Computed values

At the transition-state theory on r2SCAN+rVV10 level, the reaction Y(MeCp)3 → Y(MeCp)2* + MeCp* (Y(MeCp)3 = tris(methylcyclopentadienyl)yttrium) at a full inhibitor layer of butanethiol (bound by BuSH → C4H9S* + ½ H2; 5.6 per nm²), less one molecule per cell, on clean TiN(100) (surface cell area 1.78 nm², p = 10 Pa) (remark: not checked against measurements; a surface atom is drawn up, over an unknown barrier; from a constrained structure, not a true saddle; its electronic state is in doubt; the final products' energy is unknown; the reference layer relaxed to a lower form; with estimated vibrations) shows a log10 of the net rate per site in s⁻¹, ignoring competing reactions (150 °C) of -86.8, a log10 of the net rate per site in s⁻¹, ignoring competing reactions (250 °C) of -70.7 and a log10 of the net rate per site in s⁻¹, ignoring competing reactions (350 °C) of -59.7. According to r2SCAN+rVV10, the reaction Hf(NMe2)4 → C8H23HfN4* + H* (by C-H scission; Hf(NMe2)4 = tetrakis(dimethylamido)hafnium) at a full inhibitor layer of butanethiol (bound by BuSH → C4H9S* + H*; 2.5 per nm²), less one molecule per cell, on clean TiC(100) (1.21 nm² of surface per supercell) (remark: not checked against measurements; crowded by its periodic images) has an activation barrier (from the adsorbed state) of 2.21 eV.